Calculated properties

Compound, Case, Theory, Remark, Result
Al2O3 on cation-terminated In0.5Ga0.5As(001), O atom (bonded to 3 Al at 1.72 to 1.88 Å; 3.5 Å from the defect's centre; 2.8 Å into the amorphous Al2O3 from the interface) at a Ga dangling bond (backed by two As and one O) with added F (charge 0; at the interface) in a stack, r2SCAN ΔSCF on HSE06 geometries, atoms' shifts narrowly missed their lab check; one small model of the interface; the alloy is an ordered stand-in, core-level O 1s binding-energy shift (relative to the mean line inside the amorphous Al2O3 without the defect) -1.15 eV
amorphous gallium-zinc oxide (1:1 Ga:Zn), "O atom (neighbours Ga at 1.91 Å (which has 4 O), Ga at 1.92 Å (4 O), Ga at 1.98 Å (4 O); 2.19 Å from the defect) at an O vacancy (charge +2; the missing O was bonded to 3 Ga; nearest metals Ga at 1.8 Å, Ga at 1.8 Å, Ga at 2.3 Å, Zn at 3.3 Å and Zn at 3.4 Å)", LAK ΔSCF on r2SCAN geometries, "not checked against measurements; a learned potential made the glass; includes a lasting rearrangement of the glass; without the cell's charged background, about 0.2 eV higher per unit of positive charge", core-level O 1s binding-energy shift (relative to its element's mean in the defect-free film) 1.16 eV